- ZrCrAl (Cmcm, No. 63): DFT-r2SCAN formation energy from the elements -0.30 eV atom⁻¹
- K4NiSn4 (P42/n): DFT-r2SCAN formation energy from the elements -0.23 eV atom⁻¹
- SrNb3O6 (P6322, No. 182): DFT-r2SCAN formation energy from the elements -2.85 eV atom⁻¹
- Li2ZrP2 (P-3m1, No. 164): rev-vdW-DF2 formation energy from the elements -0.99 eV atom⁻¹